* rhombohedral LiCr2VO6 [R3, no. 146]: r2SCAN+U formation energy -2.35 eV per atom